Computed values

Task: estimate the PBEsol result for Ni4GeSi3 (space group R3) (-1% biaxial strain in the (11-20) plane).
Answer: DOS within ~0.2 eV of E_F 0.334 states/eV per atom, strain energy per atom 1.915 meV per atom and mean in-plane normal stress in the tension-positive convention -2.625 GPa